Simulation summary

Cu3 Ge1 [No. 221]; r2SCAN+rVV10; density of states within about 0.2 eV of the Fermi energy: 0.298 states/eV per atom; Fermi velocity averaged over the Fermi surface: 10.27 10⁵ m/s
ordered ZrSb0.5P0.5 [No. 194]; PBEsol; density of states within about 0.2 eV of the Fermi energy: 0.242 states/eV per atom
Ta5Fe [P4/mmm]; HSE12s (remark: doubtful: it relaxed to a cell whose proportions differ from the given one's by over 8%); density of states within about 0.2 eV of the Fermi energy: 0.808 states/eV per atom; spin polarisation near the Fermi level: 15.17 %; largest single-site spin moment (m_max): 3.556 μB
As1 Hg2 P1 Sr2 [No. 187]; r2SCAN; density of states within about 0.2 eV of the Fermi energy: 0.423 states/eV per atom
Au1 C2 P1 V4 [No. 187]; r2SCAN+SOC; density of states within about 0.2 eV of the Fermi energy: 0.654 states/eV per atom
Bi1 S2 Sc1 [No. 15], uniaxially strained by -0.8% along [010]; r2SCAN; density of states within about 0.2 eV of the Fermi energy: 0.119 states/eV per atom; strain-induced change in total energy: 0.289 meV per atom; uniaxial stress (tension positive): -0.546 GPa
La2Au3Cu [Pmm2]; PBEsol; density of states within about 0.2 eV of the Fermi energy: 0.713 states/eV per atom; Voigt–Reuss–Hill shear modulus: 18.99 GPa; Young's modulus E in the Hill approximation: 53.10 GPa; intraband plasma frequency ωp (isotropic average): 4.691 eV; orientation-averaged ρλ product: 12.73 10⁻¹⁶ Ω m²; isotropic Poisson ratio (VRH): 0.398
Al1 Pt1 Sr2 [No. 160], uniaxially strained by -1% along [11-20]; rev-vdW-DF2; density of states within about 0.2 eV of the Fermi energy: 0.803 states/eV per atom; Fermi velocity averaged over the Fermi surface: 4.159 10⁵ m/s
Cr3Ge [Pm-3n], -3% biaxial strain in the (001) plane; SG4; density of states within about 0.2 eV of the Fermi energy: 0.718 states/eV per atom; strain-induced change in total energy: 39.04 meV per atom; mean in-plane stress (negative in compression): -18.55 GPa
ordered Hf0.5Zr1.5Zn [No. 99], keeping the HfZr3Au2 lattice; HSE06; density of states within about 0.2 eV of the Fermi energy: 0.641 states/eV per atom
As2 Au1 Ba2 Li1 [No. 187], (10-10) biaxial strain, ε = +1%; r2SCAN+rVV10; density of states within about 0.2 eV of the Fermi energy: 0.022 states/eV per atom; strain-induced change in total energy: 1.659 meV per atom; mean in-plane stress (negative in compression): 0.966 GPa
Ca1 Ge1 Rh3 Si1 [No. 187]; LDA; density of states within about 0.2 eV of the Fermi energy: 0.374 states/eV per atom
LaRu2GeSi [I4mm]; AM05; density of states within about 0.2 eV of the Fermi energy: 0.455 states/eV per atom
Nb1 Pt1 Ti2 [No. 225]; optB86b-vdW; density of states within about 0.2 eV of the Fermi energy: 1.010 states/eV per atom; Fermi velocity averaged over the Fermi surface: 2.867 10⁵ m/s
Hf1 Ir2 Si2 [No. 139], keeping the HfNi2Si2 lattice; LDA; density of states within about 0.2 eV of the Fermi energy: 0.281 states/eV per atom
Al1 Ge1 Ni1 [No. 216], uniaxially strained by +2.4% along [110]; WC; density of states within about 0.2 eV of the Fermi energy: 0.346 states/eV per atom; Fermi velocity averaged over the Fermi surface: 8.690 10⁵ m/s
Al3 Ir1 Ti1 W1 [No. 38]; GAM; density of states within about 0.2 eV of the Fermi energy: 0.602 states/eV per atom
Al1 B1 Ti3 [No. 221]; PBEsol; density of states within about 0.2 eV of the Fermi energy: 0.592 states/eV per atom
Cu1 Ni1 [No. 141]; r2SCAN; density of states within about 0.2 eV of the Fermi energy: 1.309 states/eV per atom; Fermi velocity averaged over the Fermi surface: 1.754 10⁵ m/s; intraband plasma frequency ωp (isotropic average): 3.964 eV; basal-plane Drude plasma energy ħω_p: 4.141 eV; bare c-axis plasma frequency ωp,c: 3.583 eV; orientation-averaged ρλ product: 11.66 10⁻¹⁶ Ω m²
Au3 In2 Sb5 [No. 160], keeping the In2Ga3Sb5 lattice; PBEsol; density of states within about 0.2 eV of the Fermi energy: 0.600 states/eV per atom
Mo5 Nb3 [No. 99]; LDA (remark: doubtful); density of states within about 0.2 eV of the Fermi energy: 0.551 states/eV per atom
Ag2 Al2 Cu3 [No. 12], uniaxially strained by -2% along [001]; r2SCAN; density of states within about 0.2 eV of the Fermi energy: 0.253 states/eV per atom; strain-induced change in total energy: 0.430 meV per atom; uniaxial stress (tension positive): -0.206 GPa
Nb2 Ta1 [No. 65]; r2SCAN; density of states within about 0.2 eV of the Fermi energy: 1.401 states/eV per atom; intraband plasma frequency ωp (isotropic average): 7.933 eV; orientation-averaged ρλ product: 4.722 10⁻¹⁶ Ω m²
As1 Sn1 Sr1 [No. 63]; optB86b-vdW (remark: doubtful); density of states within about 0.2 eV of the Fermi energy: 0.383 states/eV per atom